{"compound": "trigonal PtSSe", "space_group": "P3m1, #156", "system": "N substitutional on S (NS) (site 4 of 4), 25% N-doped", "method": "rev-vdW-DF2", "average DOS within approximately ±0.4 eV of the Fermi level [states/eV per atom]": 0.267}
{"compound": "Cu3CdAl8", "space_group": "Cmmm", "method": "DFT-PBEsol", "average DOS within approximately ±0.4 eV of the Fermi level [states/eV per atom]": 0.278}
{"compound": "monoclinic ZrTiSi4", "space_group": "Pm, #6", "method": "rev-vdW-DF2", "average DOS within approximately ±0.4 eV of the Fermi level [states/eV per atom]": 0.289}
{"compound": "tetragonal Fe5CuPd2N2", "space_group": "I4/mmm, #139", "method": "DFT-PBE", "average DOS within approximately ±0.4 eV of the Fermi level [states/eV per atom]": 0.786, "spin polarization near the Fermi level [%]": -64.44, "maximum local spin moment [μB]": 2.623, "mixing energy relative to Cu3PdN and Fe3PdN in the Pm-3m structure [meV atom⁻¹]": 10.62}
{"compound": "cubic lanthanum dodecaboride", "space_group": "Fm-3m, #225", "method": "DFT-r2SCAN", "average DOS within approximately ±0.4 eV of the Fermi level [states/eV per atom]": 0.082}
{"compound": "Nb2CAs MAX phase", "method": "DFT-r2SCAN", "average DOS within approximately ±0.4 eV of the Fermi level [states/eV per atom]": 0.335}
{"compound": "CrB-type calcium monosilicide", "space_group": "Cmcm, #63", "system": "Sb substitutional on Si (SbSi), 25% Sb-doped", "method": "DFT-PBEsol", "remark": "doubtful: the average over energy may be far from the value at the Fermi level itself, and can even change the other way", "average DOS within approximately ±0.4 eV of the Fermi level [states/eV per atom]": 0.475}
{"compound": "TaNbN2", "space_group": "P-6", "system": "H substituting for N, 1 in 18", "method": "DFT-r2SCAN", "average DOS within approximately ±0.4 eV of the Fermi level [states/eV per atom]": 0.177}
{"compound": "tetragonal Fe6PtPd", "space_group": "P4/mmm, #123", "system": "neutral Pd antisite on the Fe site (PdFe) (site 2 of 2), 32-atom simulation cell", "method": "DFT-PBEsol", "average DOS within approximately ±0.4 eV of the Fermi level [states/eV per atom]": 1.112, "spin polarization near the Fermi level [%]": -38.91, "net μ_spin per cell [μB]": 63.82, "maximum local spin moment [μB]": 2.700}
{"compound": "monoclinic HfTi3Si8", "space_group": "C2, #5", "system": "Ga substitutional on Si (GaSi) (next to 2 Si and 4 Ti), 1 out of 24", "method": "DFT-PBEsol", "average DOS within approximately ±0.4 eV of the Fermi level [states/eV per atom]": 0.266}
{"compound": "tetragonal Hf2Si2PI", "space_group": "P4mm, #99", "system": "neutral P vacancy (VP), 24-atom simulation cell", "method": "DFT-r2SCAN", "average DOS within approximately ±0.4 eV of the Fermi level [states/eV per atom]": 0.344}
{"compound": "L21 FeCo2Ge", "system": "neutral Fe antisite on the Co site (FeCo), 32-atom simulation cell", "method": "DFT-PBEsol", "remark": "doubtful", "average DOS within approximately ±0.4 eV of the Fermi level [states/eV per atom]": 0.720, "spin polarization near the Fermi level [%]": -41.14, "net μ_spin per cell [μB]": 43.51}
{"compound": "monoclinic Hf4Ti2C3N3", "space_group": "C2/m, #12", "system": "B substitutional on C (BC) (next to 2 Hf and 4 Ti), 11.1% B-doped", "method": "DFT-PBE", "average DOS within approximately ±0.4 eV of the Fermi level [states/eV per atom]": 0.252}
{"compound": "orthorhombic Li2Mg", "space_group": "Cmcm, #63", "system": "neutral Mg vacancy (VMg), 36-atom simulation cell", "method": "DFT-PBEsol", "average DOS within approximately ±0.4 eV of the Fermi level [states/eV per atom]": 0.487}
{"compound": "hcp Au", "space_group": "P63/mmc", "system": "(10-10) surface, 5.0 Å film", "method": "DFT-r2SCAN", "average DOS within approximately ±0.4 eV of the Fermi level [states/eV per atom]": 0.257}
{"compound": "Ba4Sn2TiRuO12", "space_group": "I4/mmm", "method": "DFT-r2SCAN", "remark": "doubtful", "average DOS within approximately ±0.4 eV of the Fermi level [states/eV per atom]": 0.127, "spin polarization near the Fermi level [%]": -92.35}